Simulation summary

* ordered Sn1.5Ge0.5C (Cm): r2SCAN meta-GGA electronic density of states near the Fermi level (within about 0.4 eV) 0.104 states/eV per atom
* Ga6P5As (C222): WC cell volume per atom 21.0 A^3/atom